We ran DFT (r2SCAN) on Ba3Ta2O8 (space group R-3m) and found that its theoretical band gap Eg is 5.22 eV.
When Mo3Y2O12 (space group C2/c) is calculated with DD-r2SCANH with spin-orbit coupling, the theoretical band gap Eg is 5.62 eV. Measurements on Mo3Y2O12 (phase not stated) find an optical gap of 4.1 eV (undoped, sol-gel sample, absorbs water, optical absorption).
When ScCoLuSbI2 (space group R3m) is calculated with hybrid DFT (HSE06), the theoretical band gap Eg is 1.08 eV.
We ran hybrid DFT (HSE06) on LaIn3B4O12 (space group R-3) and found that its theoretical band gap Eg is 4.91 eV.
When TaGaCd2N4 (space group I-42m) is calculated with hybrid DFT (HSE06), the theoretical band gap Eg is 2.10 eV.
We ran G0W0 with spin-orbit coupling on CdLi2GeS4 (space group I-4) and found that its theoretical band gap Eg is 4.39 eV. As measured, CdLi2GeS4 (Pmn21) has a band gap of 3.1 eV.
We ran hybrid DFT (HSE06) on SrO2 (space group P3121) and found that its theoretical band gap Eg is 5.40 eV.
When FeCoB2 (space group Pmc21) is calculated with DFT (r2SCAN), the theoretical band gap Eg is 0.00 eV.
When ThCo (space group I41/amd) is calculated with r2SCAN+rVV10, the theoretical band gap Eg is 0.00 eV.
We ran hybrid DFT (HSE06) on Mg2LaSrO3F3 (space group Pmc21) and found that its theoretical band gap Eg is 6.23 eV.
When Sr3SiC2O4 (space group Pnma) is calculated with DFT (r2SCAN), the theoretical band gap Eg is 3.99 eV.
When Nd4C3O4 (space group P-1) is calculated with DFT (r2SCAN) (remark: 4f levels left out), the theoretical band gap Eg is 1.57 eV.